Computed values

LiY7Si8 [Pmmn, no. 59] by r2SCAN meta-GGA -> V/N 21.4 Å3/atom
Ni6BP2 [I4/mmm, no. 139] by r2SCAN meta-GGA -> V/N 10.9 Å3/atom